Computed values

We ran RPBE on rescaled r2SCAN geometries on the bromine interstitial in ruthenium monosilicide (RuSi) (space group Pm-3m, no. 221) (p(HBr) = p(H2) = 1 bar, assuming no compound formation) (remark: not checked against measurements; the small cell strains the interstitial, raising its energy) and found that its log₁₀ ceq (dissolved Br atoms per host atom, T = 100 °C) is -150.3, its log₁₀ ceq (dissolved Br atoms per host atom, T = 400 °C) is -85.1 and its log₁₀ ceq (dissolved Br atoms per host atom, T = 800 °C) is -54.8.
We ran r2SCAN+rVV10 on rescaled r2SCAN geometries on interstitial Br in AuAl2 (space group Fm-3m) (under 1 bar each of HBr and H2, if no compound forms) (remark: not checked against measurements; the lowest interstitial has a host atom off its site, which may take a high barrier to reach; in the undisturbed crystal it would dissolve less, bind to vacancies much more strongly and perhaps move faster) and found that its log₁₀ ceq (dissolved Br atoms per host atom, T = 100 °C) is -49.7, its log₁₀ ceq (dissolved Br atoms per host atom, T = 400 °C) is -29.4 and its log₁₀ ceq (dissolved Br atoms per host atom, T = 800 °C) is -19.9.